Formula & Symmetry & Case & Functional & Remark & Result \\
\hline
gaseous Ru(acac)(CO)2 & - & name: (acetylacetonato)dicarbonylruthenium & ωB97X-D3(BJ) & - & zero-point vibrational energy (ZPVE) 3.571 eV \\
InGaZnO$_4$ (amorphous, bare surface) & - & C atom (bonded to O, and to O and Ga of the surface) of intact adsorbed CO, coverage 0.86 per nm² & PBEsol ΔSCF on r2SCAN+rVV10 geometries & not checked against measurements; one small patch, and a learned potential made the glass; a bond of the surface opens & chemical shift ΔE$_b$ of the carbon 1s binding energy relative to carbon bonded to oxygen in CO vapour -3.44 eV \\
amorphous SiO$_2$ after drying, with exposed, strained Si and a free OH coverage of 1.4 per nm² & - & reaction Ru(tmm)(CO)3 → Ru(tmm)(CO)2* + CO (Ru(tmm)(CO)3 = tricarbonyl(trimethylenemethane)ruthenium) at a full inhibitor layer of aniline (bound by aniline → C6H6N* + H*; 1.4 per nm²), 1.45 nm² cell & HSE06-D3(BJ)//r2SCAN+rVV10 & not checked against measurements; an unconfirmed saddle; one patch of a glass that a learned potential made; the slab has a lower form & TS energy relative to separated reactants 1.17 eV; surface reaction barrier starting from the adsorbed state 1.91 eV; change in transition-state energy on inhibition, inhibited minus uninhibited, most favourable site on each surface 0.01 eV \\
adsorbed Si atom on the Mo(111) surface & - & 1.9 Si atoms/nm², most stable site & rev-vdW-DF2 & - & Si vibrational frequency (lowest of three modes, frozen lattice) 179 cm-1; intermediate frequency among the three frozen-host vibrational modes of the silicon atom 182 cm-1; highest of the three Si normal-mode frequencies in a rigid host 289 cm-1 \\
NH$_3$ on C$_2$H$_5$/Ru(10$\bar{1}$5) at a precoverage of 5.9 C$_2$H$_5$/nm² & - & 1.35 nm² cell & optB88-vdW//rev-vdW-DF2 & the same calculation in rev-vdW-DF2 missed its lab check on clean surfaces; the layer has a lower arrangement that the search missed; the search may have missed a lower arrangement of the layer & adsorption energy, with more negative values meaning stronger binding -0.79 eV; adsorption energy penalty vs. the clean surface (positive = weaker binding) 0.54 eV \\
clean Si(111) 2×2 surface with Si adatoms & - & reaction SiH2Cl2(g) → SiHCl2* + H* (dissociative adsorption; SiHCl2 goes to the Si adatom and H to the Si rest atom) at an adatom and the nearest rest atom (bare Si and bare Si), 1.54 nm² cell & r2SCAN+rVV10 & - & Si-Si bond length of the newly formed bond in the product 2.34 angstrom; H–Si distance for the bond formed in the reaction, in the product 1.49 angstrom \\
4H-SiC & P63mc & Co on Si's site, 4H polytype, hexagonal (h) Si site, charge -2, 3 unpaired electrons, no free-carrier scattering, averaged over directions & r2SCAN + T-matrix and Boltzmann transport & this method missed its lab check on dopants that give free carriers; the defect's scattering is probably a little low; leaves out scattering by the defect's spin or reorientation & number density of defects degrading the 300 K lattice thermal conductivity by 10% 4.3e+18 cm^-3; number density of defects degrading the 300 K lattice thermal conductivity by 50% 9.6e+19 cm^-3 \\
WCl$_5$ adsorbed on the clean NiSi(010) surface, indexed in the Pnma setting with b shortest & - & coverage 0.89 per nm², intact & rev-vdW-DF2 & not checked against measurements; may include a relaxation of the slab itself; the thin slab distorts; the surface is metastable, as it has a lower form; at best metastable, as a reacted form is lower in r2SCAN+rVV10 & E$_{ad}$ (negative values indicate attraction to the surface) -3.13 eV \\
B3-type GaN with cation-site occupancies of 4.17% Ca and 4.17% Hf & - & stress-free, one quasi-random Ga44Ca2Hf2N48 cell & r2SCAN+rVV10 & - & mean net Bader charge of Ga 1.64 e; mean net Bader charge of Hf 2.32 e; mean net Bader charge of Ca 1.43 e; mean net Bader charge of N -1.66 e \\
HfO2 & Pca21 & interstitial H, charge +1, C1 symmetry & RPBE at r2SCAN's lattice & - & d(H–O) at the defect 0.980 angstrom; H···O distance from the defect H atom to the nearest acceptor it points toward 1.952 angstrom \\
pristine rhodium (111) substrate & - & C atom (bonded to 2 H and 2 C; one of 2 alike) of intact adsorbed Ru(EtCp)2, coverage 1.01 per nm² & RPBE ΔSCF on r2SCAN+rVV10 geometries & its lab check passed, but had no case like this; partly dissociated, with a bond stretched by over 18% & C 1s BE (vs. E$_F$, one-point calibration to experiment) 284.93 eV \\
gaseous MoSCl⁺ & - & triplet, cation of: chlorosulfidomolybdenum & ωB97X-D3(BJ) & - & Hirshfeld charge on Mo 0.92 e; Hirshfeld charge on S 0.11 e; Hirshfeld charge on Cl -0.03 e; spin population (Hirshfeld) of the molybdenum atom 2.13; spin population (Hirshfeld) of the sulfur atom -0.24; spin population (Hirshfeld) of the chlorine atom 0.12 \\